formula, system, theory, remark, gas-phase electronic part of the Gibbs energy barrier at 25 °C [kJ/mol], continuum solvation part of the Gibbs energy barrier at 25 °C [kJ/mol], zero-point part of the Gibbs energy barrier at 25 °C [kJ/mol], thermal enthalpy part of the Gibbs energy barrier at 25 °C [kJ/mol], entropic (-TΔS) part of the Gibbs energy barrier at 25 °C [kJ/mol]
the aqueous cleavage of the Hf-N bond of HfF3-NHHf(OH)3 (a cluster model of the oxidised surface of a nitride of Hf) by H3PO4, "3 further explicit waters, etchant at 1 mol/L, a path on which the metal first binds the new group", ωB97M-V/SMD//B3LYP-D4, "this method missed its lab check; the metal has fewer neighbors than in many solids, so may react far more easily than its film; the metal may hold too few waters; ωB97M-V's barriers on metals are below measured ones; forms with a further bridge, which can be much lower, were left out", -95.2, 173.1, -9.8, 0.0, -0.7
"HF2⁻ etching of the Sn–O bond in Sn(OH)3–OGa(OH)2(H2O) in aqueous solution, as a cluster model of an oxide of In, Ga, Zn or Sn such as IGZO or ITO", "1 M etchant, 3 more waters treated explicitly, bond from the metal to the incoming group forms first", ωB97M-V/SMD//B3LYP-D4, "this method missed its lab check; the metal has fewer neighbors than in many solids, so may react far more easily than its film; the metal may hold too few waters; ωB97M-V's barriers on metals are below measured ones; forms with a further bridge, which can be much lower, were left out", 23.8, 15.0, -0.5, -0.8, 0.9